DFT-r2SCAN gives B2 MoW a ΔH_f of -0.01 eV/atom. DFT-r2SCAN predicts that a substitutionally disordered alloy of Sn0.75Mg2.25N2 [Ia-3] (remark: The cell didn't keep the structure that is given, since its atoms moved up to 1.9 Å from their sites and it was strained by 6%, so its values are those of a distorted form) has a ΔH_f of -0.47 eV/atom. r2SCAN+rVV10 predicts that PbTlRbS2 [C2/m] has a ΔH_f of -0.73 eV/atom. As measured, CuO (tenorite, C2/c) has a formation enthalpy of -157.3 kJ/mol (298 K). DFT-r2SCAN gives cupric oxide [P4_2/mmc] a ΔH_f of -0.76 eV/atom. DFT-r2SCAN predicts that TiMn2P12 [C2/c] has a ΔH_f of -0.40 eV/atom. DFT-r2SCAN gives Ca4Ag3Bi [R-3m] a ΔH_f of -0.48 eV/atom. DFT-r2SCAN gives Ra2B5O9I [Pnn2] a ΔH_f of -2.72 eV/atom. r2SCAN+rVV10 gives a random alloy of Sn0.875Rh0.125S [Pnma] (remark: The cell didn't keep the structure that is given, since its atoms moved up to 1.4 Å from their sites, so its values are those of a distorted form) a ΔH_f of -0.45 eV/atom. DFT-r2SCAN gives Ru2SrBa3O9 [C2/c] a ΔH_f of -2.32 eV/atom. r2SCAN+rVV10 predicts that SrSeHI [P6_3mc] has a ΔH_f of -1.30 eV/atom. r2SCAN+rVV10 gives a random alloy of Bi1.25Ru0.75Te3 [R-3m] a ΔH_f of -0.12 eV/atom. r2SCAN+rVV10 gives a substitutionally disordered alloy of Al0.889Ga0.111Sb [F-43m] a ΔH_f of -0.23 eV/atom. DFT-r2SCAN gives a substitutionally disordered alloy of Tc0.133Si0.867C [F-43m] a ΔH_f of -0.06 eV/atom. DFT-r2SCAN predicts that a substitutionally disordered alloy of Y1.167Gd1.833GaO6 [Cmc2_1] has a ΔH_f of -3.39 eV/atom. r2SCAN+U predicts that a substitutionally disordered alloy of NiMo0.125W0.875O4 [P2/c] has a ΔH_f of -1.92 eV/atom. DFT-r2SCAN predicts that a substitutionally disordered alloy of Bi1.5Lu0.5Ru2O7 [Fd-3m] has a ΔH_f of -1.53 eV/atom.